Simulation summary

rev-vdW-DF2 gives TiPtS3Se (Pm) (remark: doubtful: the gap is so narrow that the bands may be inverted) an effective mass of electrons of 0.58 mₑ.
HLE16 gives delafossite AgAlO2 (R-3m) (+0.75% uniaxial strain parallel to [11-20]) an effective mass of electrons of 0.48 mₑ.
r2SCAN predicts that Bi1 Br6 Cs2 In1 (Fm-3m) (biaxially strained by +2% in the (001) plane, cell otherwise fixed) has an effective mass of electrons of 0.20 mₑ.
r2SCAN+D4 predicts that C1 O2 (P42/mnm) has an effective mass of electrons of 0.71 mₑ.